Relaxed structures from a DFT study of an N vacancy near the interface of SiO2 on the polar faces of Al0.25Ga0.75N

They can include metastable forms and reference structures, such as a clean host or a free molecule. Learned potentials proposed many of the starting structures, and made any amorphous part.

A periodic cell (Al20Ga59H6N74O73Si33, charge +3), relaxed in HSE06:
265
Lattice="11.4786 0 0 -0.4415 11.4701 0 0.8757 -0.6175 24.9292" pbc="T T T"
N 2.289 8.835 0.426
N 8.537 7.157 0.475
N 4.64 11.126 0.592
N 9.413 4.155 0.687
N 6.271 4.842 0.723
N 3.277 5.676 0.706
N 0.186 6.435 0.699
N 10.759 9.558 0.846
N 7.804 10.351 0.831
N 1.893 0.413 0.871
N 10.382 1.135 0.926
N 7.245 1.892 0.874
N 1.034 3.385 0.852
N 5.434 7.9 0.877
N 4.142 2.703 0.961
Ga 4.034 9.39 1.083
Ga 8.043 5.393 1.231
Ga 1.936 7.024 1.241
Ga 10.334 7.7 1.217
Ga 7.361 8.537 1.221
Ga 3.74 0.87 1.311
Ga 11.163 4.695 1.323
Al 5.002 6.026 1.312
Al 1.05 10.07 1.261
Ga 6.81 0.087 1.351
Al 0.597 1.649 1.444
Ga 9.031 2.393 1.393
Ga 2.774 3.952 1.426
Al 9.507 10.868 1.421
Ga 5.927 3.139 1.496
Al 5.418 7.991 3.029
N 8.04 5.453 3.241
N 5.009 6.19 3.23
N 10.286 7.718 3.211
N 7.193 8.49 3.21
N 4.089 9.263 3.16
N 1.107 9.985 3.195
N 6.786 0.083 3.312
N 3.732 0.863 3.297
N 0.635 1.644 3.317
N 8.983 2.409 3.349
N 11.177 4.693 3.282
N 1.992 7.017 3.253
N 9.45 10.793 3.307
N 5.922 3.206 3.419
N 2.813 4.003 3.369
Al 2.392 8.765 3.845
Ga 10.79 9.5 3.838
Ga 1.953 0.331 3.861
Ga 10.334 1.129 3.907
Ga 4.13 2.663 3.932
Ga 1.03 3.436 3.931
Ga 9.403 4.211 3.914
Al 6.333 4.979 3.898
Al 3.272 5.756 3.884
Ga 0.179 6.478 3.854
Ga 8.525 7.217 3.862
Ga 7.67 10.272 3.883
Ga 4.581 11.027 3.884
Ga 7.228 1.874 3.958
N 1.945 0.341 5.821
N 6.341 4.978 5.814
N 3.263 5.774 5.81
N 0.219 6.447 5.841
N 8.547 7.234 5.838
N 2.408 8.747 5.798
N 10.768 9.508 5.802
N 10.329 1.123 5.851
N 7.21 1.818 5.9
N 4.126 2.674 5.883
N 0.993 3.444 5.87
N 9.445 4.221 5.871
N 7.624 10.299 5.862
N 4.605 11.018 5.872
Al 1.941 6.987 6.439
Al 6.773 0.083 6.504
Ga 3.678 0.901 6.485
Ga 0.618 1.628 6.481
Ga 8.997 2.402 6.462
Ga 5.926 3.128 6.497
Ga 2.747 3.928 6.467
Al 11.189 4.697 6.459
Ga 8.103 5.452 6.545
Ga 10.376 7.728 6.468
Ga 1.003 10.062 6.473
Ga 9.474 10.821 6.451
Al 3.839 9.546 6.613
Ga 4.932 5.857 6.682
Ga 7.572 8.603 6.662
N 11.192 4.67 8.339
N 1.938 6.961 8.324
N 6.765 0.105 8.39
N 3.682 0.885 8.429
N 0.66 1.572 8.416
N 8.986 2.38 8.375
N 5.875 3.233 8.439
N 2.817 3.926 8.393
N 10.283 7.773 8.41
N 4.171 9.232 8.381
N 1.077 10.091 8.428
N 9.443 10.76 8.379
N 8.04 5.443 8.482
N 5.056 6.229 8.533
N 7.143 8.481 8.481
Ga 10.32 1.1 8.994
Ga 7.225 1.914 9.049
Al 4.123 2.681 8.965
Ga 9.434 4.153 9.036
Ga 0.127 6.458 8.97
Ga 2.344 8.735 8.991
Al 1.967 0.372 9.084
Ga 1.028 3.384 9.059
Ga 3.228 5.681 9.107
Ga 10.78 9.542 9.124
Ga 7.674 10.325 9.062
Ga 4.576 11.08 9.09
Al 6.352 4.927 9.198
Ga 8.55 7.208 9.163
Al 5.421 8.009 9.18
N 4.095 2.731 10.786
N 10.304 1.109 10.881
N 9.437 4.101 10.934
N 0.158 6.491 10.879
N 2.357 8.675 10.896
N 7.707 10.293 10.947
N 2.013 0.394 11.018
N 7.258 1.917 10.984
N 0.99 3.305 10.991
N 4.536 11.027 11.037
N 6.321 4.928 11.121
N 3.192 5.724 11.053
N 8.541 7.242 11.072
N 5.345 8.079 11.135
N 10.84 9.587 11.103
Al 1.863 6.949 11.29
Ga 6.804 0.117 11.556
Ga 3.818 1.02 11.577
Al 0.551 1.53 11.575
Al 9.034 2.364 11.57
Ga 5.821 3.076 11.614
Ga 11.196 4.667 11.551
Ga 9.447 10.838 11.62
Ga 2.745 3.877 11.678
Ga 8.171 5.399 11.697
Ga 7.221 8.543 11.711
Al 3.941 9.341 11.692
Ga 1.19 10.069 11.652
Ga 4.976 6.213 11.833
Ga 10.342 7.744 11.779
O 5.042 1.953 13.031
O 2.652 9.775 13.113
O 11.708 0.888 13.166
O 9.337 2.114 13.246
H 2.801 3.745 13.194
O 6.943 -0.07 13.31
O 11.403 5.173 13.265
H 10.558 7.863 13.294
O 8.723 5.238 13.384
O 7.517 8.912 13.465
O 4.98 6.04 13.637
O 9.08 11.024 13.719
Si 10.308 1.064 13.974
Si 7.489 10.399 14.066
Si 10.104 5.234 14.214
O 3.242 7.689 14.552
Si 5.185 2.259 14.659
O 6.368 3.392 14.749
Si 2.988 9.271 14.694
O 4.39 10.017 14.896
Si 4.107 6.358 14.963
O 3.714 2.715 15.132
O 10.177 3.976 15.206
O 2.972 5.22 15.213
O 10.094 6.545 15.186
O 10.642 1.439 15.496
O 5.582 0.992 15.552
O 6.903 10.466 15.574
O 1.151 3.216 15.69
Si 2.675 3.746 15.824
O 1.883 9.532 15.83
O 7.737 5.591 15.862
Si 5.351 10.897 15.861
Si 11.069 2.937 16.027
Si 7.102 4.081 16.046
O 4.991 6.6 16.33
Si 8.928 6.662 16.287
O 8.633 8.259 16.516
O 10.917 9.637 16.642
O 8.117 3.025 16.722
O 5.889 4.287 17.099
Si 0.956 9.377 17.173
Si 9.47 9.381 17.349
O 4.848 10.551 17.342
O 2.972 3.794 17.383
O 10.597 3.049 17.577
O 8.615 10.734 17.62
Si 5.553 5.771 17.651
O 9.433 6.16 17.739
O 1.072 7.916 17.906
Si 9.037 2.964 18.067
O 1.415 10.514 18.25
O 6.888 6.275 18.47
Si 3.112 4.603 18.749
O 4.365 5.633 18.725
O 9.877 8.907 18.849
Si 8.46 0.029 18.94
O 8.837 1.583 18.853
Si 8.389 5.764 18.911
Si 4.918 10.992 18.896
O 1.802 5.521 18.984
O 6.89 -0.11 19.148
O 4.482 0.871 19.122
O 8.54 4.155 19.062
Si 1.364 7.048 19.266
Si 1.676 -0.393 19.772
O 3.377 3.417 19.8
O 4.446 9.705 19.786
O 2.094 1.155 19.977
O 2.586 7.787 20.022
Si 3.57 1.841 20.061
Si 9.938 9.84 20.18
O 11.191 10.845 20.22
O 8.865 6.484 20.275
O 11.551 6.896 20.258
O 8.653 10.794 20.257
Si 3.26 9.084 20.695
O 2.147 10.246 20.818
Si 10.152 7.127 21.013
O 9.983 8.71 21.322
O 4.324 1.895 21.495
O 5.785 -0.256 22.073
O 3.647 8.634 22.232
O 10.086 6.454 22.533
Si 5.235 1.161 22.566
O 5.379 4.185 23.227
O 11.491 4.278 23.297
O 2.769 4.72 23.307
O 1.529 7.327 23.262
O 6.441 1.912 23.368
O 10.192 1.915 23.403
O 8.794 4.125 23.392
O 8.249 -0.551 23.542
O 1.564 0.903 23.535
O 7.396 6.267 23.488
Si 2.68 8.392 23.514
O 6.096 8.675 23.453
Ga 6.057 10.453 23.514
Ga 1.204 5.574 23.643
O 4.713 6.595 23.623
O 8.726 8.319 23.614
O 10.378 10.337 23.636
O 4.146 0.654 23.741
Ga 7.042 3.667 23.676
Si 8.977 6.728 23.66
O 2.009 9.874 23.683
Si 10.219 3.463 23.789
Si 4.216 5.052 23.823
Ga 11.295 0.595 23.85
Si 2.732 -0.046 24.032
Si 6.159 7.217 23.951
Si 8.897 9.862 23.976
H 8.087 1.245 24.779
H 1.939 2.742 24.756
H 11.579 9.04 24.755
H 5.109 2.115 24.875

A periodic cell (Al20Ga59H6N74O73Si33, charge +2, net moment 1 μB), relaxed in HSE06:
265
Lattice="11.4786 0 0 -0.4415 11.4701 0 0.8757 -0.6175 24.9292" pbc="T T T"
N 2.288 8.839 0.431
N 8.52 7.166 0.481
N 4.635 11.106 0.589
N 9.407 4.159 0.692
N 6.259 4.861 0.732
N 3.279 5.691 0.709
N 0.171 6.441 0.704
N 5.426 7.916 0.808
N 7.797 10.343 0.839
N 1.887 0.416 0.872
N 10.376 1.135 0.934
N 7.236 1.899 0.877
N 1.032 3.39 0.855
N 10.753 9.562 0.852
N 4.138 2.703 0.959
Ga 4.048 9.361 1.115
Ga 8.036 5.402 1.242
Ga 1.925 7.027 1.247
Ga 10.316 7.707 1.229
Ga 7.309 8.531 1.237
Ga 3.74 0.865 1.31
Ga 11.158 4.698 1.332
Al 5.005 6.079 1.318
Al 1.047 10.072 1.268
Ga 6.805 0.088 1.353
Ga 9.023 2.395 1.403
Ga 2.777 3.96 1.428
Al 9.497 10.865 1.437
Al 0.594 1.653 1.454
Ga 5.918 3.153 1.502
N 8.036 5.461 3.247
N 5.002 6.199 3.24
N 1.981 7.017 3.247
N 10.275 7.723 3.219
Al 5.412 7.997 3.236
N 7.183 8.495 3.225
N 4.083 9.264 3.173
N 1.101 9.989 3.194
N 6.786 0.088 3.309
N 3.73 0.865 3.289
N 0.631 1.647 3.323
N 11.173 4.695 3.285
N 9.442 10.795 3.318
N 8.98 2.413 3.353
N 5.917 3.212 3.42
N 2.811 4.004 3.368
Ga 1.952 0.332 3.87
Ga 10.33 1.131 3.921
Ga 4.126 2.663 3.943
Ga 1.03 3.439 3.941
Ga 9.398 4.215 3.921
Al 6.33 4.981 3.912
Al 3.259 5.756 3.896
Ga 0.169 6.482 3.864
Ga 8.519 7.223 3.89
Al 2.377 8.762 3.853
Ga 10.787 9.505 3.854
Ga 7.664 10.279 3.912
Ga 4.581 11.039 3.894
Ga 7.222 1.88 3.966
N 1.947 0.341 5.821
N 6.329 4.996 5.816
N 3.255 5.774 5.809
N 0.195 6.452 5.844
N 2.383 8.727 5.783
N 10.78 9.514 5.808
N 10.323 1.119 5.86
N 7.205 1.834 5.903
N 4.124 2.66 5.886
N 0.998 3.449 5.875
N 9.44 4.23 5.872
N 8.504 7.278 5.86
N 7.617 10.262 5.888
N 4.624 11.031 5.86
Al 1.927 6.98 6.433
Al 6.784 0.087 6.5
Ga 3.692 0.863 6.487
Ga 0.623 1.626 6.478
Ga 8.993 2.407 6.462
Ga 5.909 3.165 6.497
Ga 2.772 3.944 6.466
Al 11.187 4.699 6.459
Ga 8.091 5.472 6.535
Ga 10.341 7.744 6.468
Ga 4.054 9.335 6.527
Ga 1.042 10.051 6.471
Ga 9.462 10.8 6.455
Ga 4.976 6.09 6.605
Al 7.422 8.572 6.613
N 11.192 4.672 8.338
N 1.94 6.965 8.321
N 6.767 0.108 8.386
N 3.684 0.887 8.431
N 0.662 1.575 8.416
N 8.987 2.385 8.375
N 5.875 3.233 8.441
N 2.818 3.928 8.393
N 10.287 7.776 8.409
N 7.147 8.484 8.436
N 4.181 9.234 8.435
N 1.079 10.093 8.427
N 9.447 10.765 8.382
N 8.041 5.447 8.476
N 5.063 6.242 8.526
Ga 10.321 1.104 8.986
Ga 7.222 1.915 9.037
Al 4.124 2.682 8.954
Ga 1.035 3.389 9.049
Ga 9.431 4.162 9.028
Ga 0.13 6.462 8.958
Ga 2.361 8.748 8.97
Ga 7.673 10.308 9.034
Al 1.969 0.372 9.072
Ga 3.252 5.686 9.076
Ga 8.54 7.226 9.134
Ga 10.787 9.545 9.108
Ga 4.573 11.072 9.072
Al 6.342 4.938 9.172
Al 5.443 8.008 9.18
N 4.095 2.732 10.781
N 10.306 1.113 10.877
N 9.439 4.105 10.929
N 0.161 6.491 10.871
N 2.36 8.68 10.886
N 7.706 10.292 10.931
N 2.01 0.394 11.012
N 7.26 1.918 10.978
N 0.994 3.309 10.985
N 3.201 5.727 11.036
N 4.538 11.03 11.033
N 6.322 4.931 11.109
N 8.541 7.247 11.054
N 5.355 8.08 11.144
N 10.84 9.588 11.093
Al 1.871 6.951 11.252
Ga 6.805 0.117 11.539
Ga 11.199 4.67 11.538
Ga 3.817 1.017 11.553
Al 0.554 1.536 11.566
Al 9.033 2.369 11.559
Ga 5.824 3.08 11.596
Ga 1.191 10.065 11.626
Ga 9.445 10.837 11.589
Ga 2.749 3.885 11.664
Ga 8.17 5.405 11.678
Ga 7.227 8.544 11.704
Al 3.947 9.342 11.677
Ga 4.979 6.216 11.821
Ga 10.342 7.744 11.76
O 5.051 1.967 13.028
O 2.666 9.766 13.113
O 11.714 0.916 13.166
O 9.331 2.126 13.241
H 2.803 3.765 13.182
O 6.946 -0.068 13.299
O 11.396 5.166 13.26
H 10.55 7.858 13.277
O 8.713 5.25 13.376
O 7.531 8.918 13.46
O 4.978 6.044 13.633
O 9.085 11.035 13.715
Si 10.307 1.076 13.961
Si 7.498 10.408 14.053
Si 10.095 5.238 14.201
Si 5.189 2.264 14.65
O 3.249 7.691 14.582
Si 2.994 9.274 14.69
O 6.369 3.399 14.758
O 4.393 10.022 14.908
Si 4.116 6.358 14.962
O 3.717 2.714 15.135
O 10.17 3.989 15.208
O 2.981 5.222 15.221
O 10.09 6.548 15.179
O 5.589 1 15.55
O 10.637 1.449 15.488
O 6.913 10.475 15.565
O 1.151 3.224 15.686
Si 2.678 3.746 15.82
O 1.882 9.539 15.824
O 7.739 5.588 15.871
Si 5.362 10.905 15.857
Si 11.067 2.944 16.016
Si 7.106 4.077 16.052
O 5.008 6.591 16.33
Si 8.932 6.661 16.285
O 8.632 8.258 16.52
O 10.915 9.64 16.643
O 8.122 3.02 16.725
O 5.901 4.28 17.116
Si 0.958 9.382 17.167
Si 9.469 9.382 17.35
O 4.871 10.562 17.345
O 2.969 3.792 17.383
O 10.604 3.052 17.572
O 8.612 10.733 17.625
Si 5.563 5.768 17.654
O 9.441 6.163 17.738
O 1.074 7.923 17.906
Si 9.047 2.963 18.066
O 1.418 10.522 18.242
O 6.895 6.274 18.476
Si 3.116 4.605 18.746
O 4.37 5.633 18.723
O 9.877 8.908 18.849
Si 8.465 0.031 18.947
O 8.851 1.584 18.856
Si 8.399 5.766 18.912
Si 4.926 10.999 18.899
O 1.809 5.527 18.981
O 4.486 0.877 19.12
O 8.552 4.156 19.061
O 6.895 -0.097 19.162
Si 1.369 7.054 19.266
Si 1.679 -0.386 19.764
O 3.382 3.421 19.799
O 4.448 9.713 19.786
O 2.097 1.161 19.969
O 2.592 7.795 20.017
Si 3.575 1.845 20.063
Si 9.944 9.84 20.18
O 11.192 10.851 20.207
O 8.877 6.486 20.275
O 11.558 6.896 20.259
O 8.658 10.793 20.26
Si 3.262 9.091 20.699
O 2.146 10.252 20.81
Si 10.161 7.126 21.022
O 9.999 8.712 21.32
O 4.327 1.895 21.495
O 5.786 -0.25 22.081
O 3.639 8.644 22.233
O 10.088 6.458 22.54
Si 5.236 1.164 22.576
O 5.369 4.191 23.231
O 11.484 4.282 23.299
O 2.762 4.721 23.319
O 1.533 7.326 23.261
O 6.119 8.664 23.338
O 6.437 1.925 23.37
O 10.195 1.919 23.405
O 8.788 4.12 23.395
O 1.557 0.9 23.532
O 7.397 6.266 23.456
Si 2.681 8.393 23.525
Ga 6.048 10.431 23.517
O 8.238 -0.551 23.56
O 4.702 6.604 23.596
O 8.731 8.325 23.605
O 10.367 10.342 23.635
O 4.138 0.658 23.741
Ga 7.033 3.685 23.694
Ga 1.197 5.577 23.658
Si 8.97 6.735 23.664
O 2.007 9.876 23.681
Si 10.214 3.466 23.797
Si 4.21 5.064 23.829
Ga 11.289 0.595 23.866
Si 6.157 7.228 23.909
Si 2.726 -0.044 24.037
Si 8.889 9.863 23.988
H 8.078 1.253 24.782
H 1.935 2.746 24.76
H 11.57 9.046 24.762
H 5.108 2.118 24.875

A periodic cell (Al20Ga59H6N74O73Si33, charge +2, net moment 1 μB), relaxed in HSE06:
265
Lattice="11.4786 0 0 -0.4415 11.4701 0 0.8757 -0.6175 24.9292" pbc="T T T"
N 2.295 8.838 0.442
N 8.527 7.164 0.487
N 4.639 11.104 0.598
N 9.414 4.156 0.698
N 6.264 4.859 0.737
N 3.285 5.69 0.718
N 0.18 6.439 0.713
N 5.433 7.915 0.818
N 7.802 10.344 0.846
N 1.894 0.415 0.883
N 10.383 1.135 0.939
N 7.242 1.898 0.884
N 1.038 3.389 0.864
N 10.761 9.561 0.859
N 4.143 2.7 0.969
Ga 4.055 9.36 1.125
Ga 8.042 5.398 1.246
Ga 10.324 7.706 1.234
Ga 7.319 8.531 1.242
Ga 3.747 0.863 1.323
Ga 11.164 4.697 1.34
Al 5.011 6.076 1.326
Ga 1.933 7.027 1.26
Al 1.054 10.07 1.281
Ga 6.808 0.088 1.361
Ga 9.029 2.393 1.41
Ga 2.783 3.959 1.438
Al 9.505 10.865 1.44
Al 0.6 1.652 1.462
Ga 5.924 3.151 1.508
N 8.042 5.455 3.248
N 5.01 6.197 3.247
N 10.284 7.722 3.222
Al 5.424 7.994 3.239
N 7.195 8.494 3.228
N 4.093 9.26 3.186
N 1.11 9.986 3.208
N 6.785 0.088 3.317
N 3.736 0.862 3.304
N 0.636 1.647 3.331
N 11.179 4.695 3.293
N 1.989 7.019 3.261
N 9.451 10.795 3.32
N 8.984 2.409 3.36
N 5.921 3.211 3.426
N 2.817 4.005 3.377
Ga 1.956 0.333 3.879
Ga 10.335 1.129 3.929
Ga 1.035 3.439 3.95
Ga 9.404 4.212 3.928
Al 6.337 4.979 3.919
Al 3.267 5.756 3.906
Ga 0.176 6.482 3.874
Ga 8.528 7.217 3.886
Al 2.388 8.764 3.872
Ga 10.792 9.503 3.86
Ga 7.671 10.281 3.91
Ga 4.585 11.034 3.912
Ga 7.225 1.879 3.974
Ga 4.131 2.663 3.951
N 1.947 0.343 5.83
N 6.335 4.991 5.823
N 3.265 5.78 5.818
N 8.53 7.245 5.849
N 2.422 8.745 5.811
N 10.781 9.512 5.815
N 10.326 1.115 5.867
N 7.202 1.833 5.911
N 4.126 2.661 5.894
N 1.004 3.451 5.883
N 9.448 4.222 5.879
N 0.206 6.456 5.853
N 7.618 10.294 5.877
N 4.609 11.003 5.886
Al 1.938 6.988 6.441
Al 6.774 0.089 6.507
Ga 3.69 0.87 6.496
Ga 0.622 1.629 6.487
Ga 8.994 2.401 6.469
Ga 5.911 3.166 6.506
Ga 2.777 3.949 6.474
Al 11.193 4.701 6.466
Ga 8.099 5.459 6.541
Ga 10.341 7.744 6.478
Ga 1.038 10.054 6.479
Ga 9.458 10.796 6.463
Ga 4.991 6.095 6.611
Ga 7.349 8.543 6.599
Al 4 9.396 6.559
N 11.193 4.673 8.345
N 1.939 6.967 8.33
N 6.766 0.109 8.394
N 3.683 0.889 8.44
N 0.661 1.578 8.424
N 8.986 2.386 8.383
N 5.875 3.235 8.449
N 2.818 3.928 8.4
N 10.284 7.776 8.418
N 4.176 9.238 8.395
N 1.076 10.096 8.435
N 9.445 10.766 8.39
N 8.042 5.448 8.482
N 5.062 6.244 8.534
N 7.142 8.486 8.492
Ga 10.32 1.104 8.993
Ga 7.221 1.917 9.046
Al 4.124 2.684 8.963
Ga 9.431 4.162 9.035
Ga 0.128 6.464 8.966
Ga 2.361 8.751 8.972
Ga 7.673 10.312 9.046
Al 1.967 0.375 9.08
Ga 1.034 3.391 9.056
Ga 3.252 5.686 9.082
Ga 8.54 7.225 9.147
Ga 10.783 9.545 9.116
Ga 4.572 11.071 9.076
Al 6.342 4.941 9.18
Al 5.424 8.013 9.189
N 4.094 2.734 10.789
N 10.306 1.115 10.885
N 9.439 4.107 10.937
N 0.161 6.493 10.879
N 2.361 8.684 10.887
N 7.706 10.297 10.943
N 2.01 0.396 11.02
N 7.259 1.92 10.986
N 0.994 3.311 10.992
N 3.2 5.729 11.041
N 4.537 11.03 11.037
N 6.321 4.934 11.118
N 8.542 7.247 11.068
N 10.839 9.589 11.101
N 5.347 8.084 11.152
Al 1.872 6.955 11.253
Ga 6.804 0.119 11.547
Ga 11.199 4.673 11.545
Ga 3.817 1.018 11.559
Al 0.553 1.538 11.574
Al 9.033 2.37 11.568
Ga 5.823 3.082 11.604
Ga 1.19 10.066 11.631
Ga 9.445 10.84 11.599
Ga 2.749 3.888 11.671
Ga 8.169 5.405 11.689
Ga 7.224 8.547 11.709
Al 3.944 9.344 11.687
Ga 4.977 6.218 11.829
Ga 10.341 7.746 11.77
O 5.05 1.966 13.036
O 2.664 9.763 13.119
O 11.712 0.915 13.173
O 9.331 2.126 13.249
H 2.803 3.77 13.19
O 6.942 -0.066 13.308
O 11.393 5.164 13.269
H 10.554 7.861 13.287
O 8.71 5.245 13.387
O 7.525 8.919 13.467
O 4.976 6.044 13.64
O 9.082 11.036 13.724
Si 10.306 1.076 13.969
Si 7.494 10.408 14.06
Si 10.094 5.236 14.21
O 3.248 7.691 14.591
Si 5.188 2.264 14.658
Si 2.993 9.273 14.698
O 6.368 3.398 14.766
O 4.391 10.024 14.914
Si 4.115 6.358 14.971
O 3.716 2.714 15.141
O 10.17 3.987 15.218
O 2.98 5.222 15.231
O 10.089 6.546 15.188
O 10.636 1.448 15.497
O 5.587 1 15.559
O 6.911 10.475 15.573
O 1.15 3.223 15.696
Si 2.678 3.745 15.829
O 1.882 9.54 15.832
O 7.738 5.588 15.88
Si 5.36 10.905 15.865
Si 11.067 2.943 16.026
Si 7.105 4.077 16.06
O 5.007 6.591 16.338
Si 8.931 6.66 16.294
O 8.632 8.257 16.528
O 8.121 3.019 16.734
O 10.916 9.639 16.651
O 5.9 4.279 17.124
Si 0.959 9.382 17.175
O 2.97 3.789 17.392
Si 9.47 9.381 17.358
O 4.868 10.561 17.352
O 10.603 3.05 17.582
O 8.613 10.733 17.632
Si 5.562 5.767 17.662
O 9.44 6.162 17.746
O 1.076 7.923 17.914
Si 9.046 2.963 18.075
O 1.419 10.522 18.251
O 6.895 6.273 18.485
O 4.37 5.632 18.732
Si 3.116 4.603 18.754
O 8.849 1.583 18.864
Si 8.399 5.765 18.921
O 9.877 8.908 18.857
Si 4.925 10.998 18.906
Si 8.464 0.03 18.954
O 1.808 5.526 18.987
O 4.486 0.876 19.128
O 8.552 4.156 19.07
O 6.894 -0.1 19.168
Si 1.37 7.053 19.274
Si 1.679 -0.388 19.773
O 3.381 3.42 19.809
O 4.447 9.713 19.793
O 2.098 1.158 19.98
O 2.594 7.792 20.026
Si 3.576 1.844 20.073
Si 9.944 9.84 20.188
O 11.192 10.851 20.215
O 8.878 6.485 20.283
O 11.559 6.896 20.266
O 8.657 10.792 20.268
Si 3.263 9.089 20.707
O 2.145 10.248 20.819
Si 10.162 7.126 21.029
O 10 8.711 21.328
O 4.329 1.894 21.504
O 5.793 -0.25 22.087
O 3.643 8.643 22.241
O 10.091 6.457 22.546
Si 5.241 1.164 22.583
O 5.375 4.194 23.237
O 11.49 4.284 23.306
O 2.769 4.719 23.327
O 1.54 7.326 23.271
O 6.122 8.663 23.349
O 6.441 1.927 23.377
O 10.203 1.918 23.408
O 8.795 4.12 23.402
O 1.565 0.898 23.541
O 7.402 6.265 23.465
Si 2.688 8.391 23.535
Ga 6.052 10.431 23.525
O 8.242 -0.552 23.566
O 4.705 6.605 23.607
O 8.735 8.324 23.615
O 10.372 10.342 23.643
O 4.146 0.654 23.749
Ga 7.039 3.686 23.7
Ga 1.205 5.576 23.667
Si 8.975 6.734 23.671
O 2.014 9.874 23.692
Si 10.221 3.465 23.803
Si 4.216 5.064 23.839
Ga 11.297 0.595 23.872
Si 6.162 7.227 23.919
Si 2.734 -0.046 24.047
Si 8.894 9.863 23.996
H 8.084 1.25 24.789
H 1.942 2.746 24.769
H 11.582 9.045 24.768
H 5.111 2.114 24.884
